DFT results

Compound; Case; Functional; Remark; Intrinsic coercive field from the path's steepest slope (forward) [MV/cm]; Intrinsic coercive field from the path's steepest slope (backward) [MV/cm]
polar o-phase (Pca21) Hf0.5Zr0.5O2 containing uncompensated O vacancies at a site concentration of 1.56%; (111) film at -2% biaxial strain, one quasi-random Hf16Zr16O63 cell, uniform polarization reversal with the polar and spacer layers swapping roles; r²SCAN+rVV10; "this method missed its lab check; real films switch at far lower fields"; 11.3; 8.7
Pca2₁ ZrO2 with Al on 6.25% and W on 3.12% of the cation sites; stress-free, one quasi-random Zr29Al2WO64 cell, uniform polarization reversal with the polar and spacer layers swapping roles; GGA-PBEsol; "the same calculation in r2SCAN+rVV10 missed its lab check; real films switch at far lower fields"; 5.6; 5.3
wurtzite Zn0.67Mg0.33O with Ga on 8.33% of the cation sites and compensating vacancies on 4.17% of the cation sites; stress-free, one quasi-random Zn26Mg16Ga4O48 cell, uniform polarization reversal through the layered hexagonal structure; r²SCAN; "the same calculation in r2SCAN+rVV10 missed its lab check; real films switch at far lower fields"; 7.3; 5.8